Within BEEF-vdW, cubic CoTi (Pm$\bar{3}$m, #221) (under biaxial strain of -1% in the (110) plane) is found to have a density of states within about 0.2 eV of the Fermi level of 0.958 states/eV per atom, a mean Fermi velocity of 3.341 10⁵ m/s, a spin polarisation near the Fermi level of 43.40 %, a largest spin moment on one atom of 0.961 μB, an energy relative to the unstrained cell of 2.455 meV/atom and a mean in-plane stress, positive in tension of -2.641 GPa.

Within DFT (LDA), In4Bi (P-3m1) is found to have a density of states within about 0.2 eV of the Fermi level of 0.408 states/eV per atom.

monoclinic In$_2$Sb$_2$S$_3$Te$_3$ (P2/m, #10) (under +3.6% shear between [100] and [010]) was studied in HSE06+D3(BJ), where its density of states within about 0.2 eV of the Fermi level equals 0.167 states/eV per atom.

tetragonal BeCd$_3$S$_3$Se (P4/mmm, #123) was studied in SOGGA, where its density of states within about 0.2 eV of the Fermi level equals 0.139 states/eV per atom.